1. ordered In₀.₅Ga₀.₅S₀.₅Se₀.₅ (P3m1, #156), Se_S⁰ center (site 4 of 4), 48-atom cell, from the pure elements: PBE+D3(BJ) E_form 0.2 eV
2. ZrO2 (P42/nmc), neutral Zr interstitial, 24-atom cell, Zr-rich: DFT (PBE) E_form 3.1 eV
3. ordered MgS₀.₂₅Se₀.₇₅ (R3m, #160), Va_S⁰ center, 32-atom cell, from the pure elements: revPBE (remark: doubtful: it includes the strain energy of another functional's geometry) E_form 3.9 eV
4. Al₇AsSb₆ (R3m, #160), Va_Al⁰ center (site 3 of 7), 42-atom cell, from the pure elements: MACE-MPA-0 (machine-learned potential) E_form 2.1 eV
5. Ca₂Pd₃Ge (R3̄m, #166), Ca_Ge⁰ center, 24-atom cell, from the pure elements: DFT (r2SCAN) E_form 2.6 eV
6. BaBe₃O₄ (P6̄2c, #190), Va_Be⁰ center (3-fold site), 64-atom cell, from the pure elements: DFT (PBE) E_form 7.7 eV
7. IrCoCu₂Al₄ (Cmm2, #35), Va_Co⁰ center, 32-atom cell, from the pure elements: DFT-LDA (remark: doubtful: it includes the strain energy of another functional's geometry) E_form 2.3 eV
8. BaSr₂Ti₃O₉ (P4/mmm, #123), Va_O⁰ center (site 1 of 4), 30-atom cell, from the pure elements: DFT (PBEsol) E_form 5.4 eV
9. ordered In₀.₅Ga₀.₅P₀.₅As₀.₅ (P3m1, #156), Ga_As⁰ center (next to 3 Ga and 1 In), 32-atom cell, from the pure elements: SCAN (remark: doubtful: it includes the strain energy of another functional's geometry) E_form 1.7 eV
10. hafnon (HfSiO₄), Si_Hf⁰ center, 36-atom cell, from the pure elements: DFT (r2SCAN) E_form 7.3 eV
11. Si3Ge2Sn (Imm2), neutral H interstitial, 30-atom cell, from the pure elements: DFT (r2SCAN) (remark: doubtful: it includes the strain energy of another functional's geometry) E_form 1.6 eV
12. K₃NbO₈ (I4̄2m, #121), Va_O⁰ center (5-fold site), 24-atom cell, from the pure elements: DFT (PBEsol) E_form 0.0 eV
13. ordered In₀.₃₇₅Ga₀.₆₂₅As (Amm2, #38), Va_Ga⁰ center (site 3 of 3), 32-atom cell, from the pure elements: WC (remark: doubtful: it includes the strain energy of another functional's geometry) E_form 2.8 eV
14. ordered Mg₀.₅Zn₀.₅Al₂O₄ (F4̄3m, #216), Oᵢ⁰ center, 28-atom cell, from the pure elements: WC (remark: doubtful: it includes the strain energy of another functional's geometry) E_form 2.2 eV
15. ordered MoSe₁.₅Te₀.₅ (P3m1, #156), Va_Te⁰ center, 24-atom cell, from the pure elements: vdW-DF-cx (remark: doubtful: it includes the strain energy of another functional's geometry) E_form 2.0 eV
16. YTi₂Ga₄ (I4/mmm, #139), Hᵢ⁰ center, 28-atom cell, from the pure elements: PET-OMAD-S (machine-learned potential) E_form -0.4 eV
17. LaYB₄C₄ (P4/m, #83), La_Y⁰ center, 40-atom cell, from the pure elements: DFT (PBEsol) E_form 0.1 eV
18. 4H-Ge, Va_Ge⁰ center (site 2 of 2), under -3% of biaxial strain in the (0001) plane, 32-atom cell, from the pure elements: DFT (PBE) (remark: doubtful) E_form 1.7 eV
19. MoTe₂, Va_Te⁰ center in a sheet, 36-atom cell, Te-rich: SevenNet-0 (machine-learned potential) E_form 2.0 eV
20. Ge₂Si₇C₃ (Cm, #8), Va_Si⁰ center (site 7 of 7), 36-atom cell, from the pure elements: MS2 (remark: doubtful: it includes the strain energy of another functional's geometry) E_form 3.6 eV
21. 2H-WSe₂, Liᵢ⁰ center, under +1% of biaxial strain in the (0001) plane, 24-atom cell, Se-rich: DFT (PBE) (remark: doubtful: it includes the strain energy of another functional's geometry) E_form 0.3 eV
22. ordered HfGe₀.₅Si₀.₅O₄ (I4̄, #82), Va_O⁰ center (next to 1 Si), 24-atom cell, from the pure elements: MACE-MPA-0 (machine-learned potential) E_form 5.9 eV
23. ordered Hf₀.₇₅Zr₀.₂₅O₂ (Amm2, #38), Hfᵢ⁰ center, 24-atom cell, from the pure elements: DFT (PBEsol) (remark: doubtful) E_form 4.2 eV
24. ordered In₀.₅Al₀.₅P₀.₅As₀.₅ (R3m, #160), Asᵢ⁰ center, 28-atom cell, from the pure elements: PW91 (remark: doubtful: it includes the strain energy of another functional's geometry) E_form 3.5 eV